Computed values

Formula, Space group, Case, Method, Remark, Result
CsRb2Ir3S6, Cm, -, HSE06, -, theoretical smallest direct gap 2.472 eV
monoclinic GaAl4BN6, "Cm, no. 8", -, PBEsol, -, volume 9.8 Å³/atom
Sc6Cu4AlIn, I4/mmm, -, PBEsol, -, lowest optical phonon at the zone centre (negative if imaginary) 34.77 cm⁻¹
tetragonal Cs4TlBr5, "I4, no. 79", (001) in-plane biaxial strain of -0.5%, LDA, -, volume 39.7 Å³/atom
orthorhombic Ta3Mn, "Cmmm, no. 65", same cell size and shape as W3Mn, PBEsol, -, lowest optical phonon at the zone centre (negative if imaginary) 93.74 cm⁻¹
Pd3Au, R-3m, -, EAM (force field), -, highest zone-centre vibration of the computed cell 191.3 cm⁻¹
TaVGe, P4/nmm, -, PBEsol, without LO-TO splitting, top optical phonon 336 cm-1
triclinic ZnCd5S4Te2, "P1, no. 1", -, PET-MAD-S 1.6 (machine-learned potential), -, lowest optical phonon at the zone centre (negative if imaginary) 35.95 cm⁻¹